Calculated properties

Task: estimate the hybrid DFT (HSE06) result for O vacancy with added H near the amorphous ZrO₂/amorphous Al₂O₃ interface (0.6 Å into the amorphous ZrO2 from interface 1) (remark: one site in one model; the glass itself may hold the carrier; a nearby site is lower; a lower state of another sort isn't counted; this method missed its lab check).
Answer: ε(+1/0) − E_VBM, a-ZrO₂ 4.49 eV